Simulation summary

- LuPO₄(100) (I4₁/amd)/TiO₂(110) (P4₂/mnm) heterointerface: r²SCAN+rVV10 with HSE06 band edges valence band offset ΔE_v (positive if lower in TiO₂) -1.24 eV, conduction band offset ΔE_c (positive if lower in TiO₂) 3.68 eV
- Te_Ge or Te_Si substitutional defect at the C49-TiSi₂(010)/Si₀.₅Ge₀.₅(001) interface, 1.62 × 10¹⁴ atoms per square centimeter: r²SCAN (remark: a lone dopant may differ; an idealized interface; this method failed its lab check) E_bulk − E_interface for a substitutional dopant on the Si site of C49-TiSi₂, with E_interface taken at the main interface site 3.20 eV